1. Cu (Fm-3m), Co-Co pair (Co on Cu's site), 108-site supercell, 3.58 Å apart, on lattice sites 3.57 Å apart, sharing 4 host neighbours, parallel moments: RPBE on rescaled r2SCAN geometries (remark: the same calculation in r2SCAN missed its lab check on indium's pairs in Cu and Ag) binding energy (positive for attraction) 0.025 eV
2. Ru (P63/mmc, #194), B-C interstitial pair, supercell with 96 lattice sites: RPBE on rescaled r2SCAN geometries (remark: not checked against measurements; may not be converged with the cell's size) E_b of the most stable configuration found (E_b > 0 for attraction) 0.050 eV
3. NiSi (Pnma, #62), defect complex of Ge_Si with off-centre C_Ni, MnP-type, supercell with 96 lattice sites, 3.04 Å apart after relaxation, sites 2.39 Å apart in the perfect lattice, no host neighbours in common, C next to 4 Si and 1 Ni atoms: PBEsol on rescaled r2SCAN geometries (remark: not checked against measurements; may include binding to the vacancy beside C) binding energy (positive for attraction) 0.154 eV
4. Mo (Im-3m, #229), pair of substitutional nickel (replacing molybdenum) and interstitial oxygen atoms, 108-site supercell, pair distance 1.95 Å, no shared host neighbors, O coordinated to 5 Mo: PBEsol on rescaled r2SCAN geometries (remark: not checked against measurements; the interaction reaches far, so further shells and periodic images may matter) binding energy (positive for attraction) 1.162 eV